GaIn$_{2}$As$_{3}$ (P3m1) by r²SCAN -> heat of formation -0.39 eV per atom
AlNiAg (R3m) by SevenNet-l3i5 (machine-learned potential) -> heat of formation -0.08 eV per atom
ZrCe$_{3}$O$_{8}$ (P4/mmm), initial space group P-4m2 by SevenNet-0+D3(BJ) (machine-learned potential) -> heat of formation -3.49 eV per atom
Zn$_{4}$MgO$_{5}$ (I-4m2) by PBE -> harmonic mean of the directional hole effective masses 0.600 m₀
CuPt-type Ga$_{2}$AsSb, +1.5% uniaxial strain parallel to [0001] by LDA -> average DOS within approximately ±0.2 eV of the Fermi level 0.033 states/eV per atom
InGa2AlP4 (P-4m2), +1.5% uniaxial strain along [001] by HSE06@PBE -> calculated lowest direct bandgap 2.202 eV
SnGe7O8 (Cm) by r2SCAN+rVV10 -> m$_{e}$* 0.56 m₀
In$_{2}$BAlN$_{4}$ (I-4), biaxially strained by +1% in the (001) plane by PET-MAD-S 1.6 (machine-learned potential) -> mean atomic volume 11.2 Å³ per atom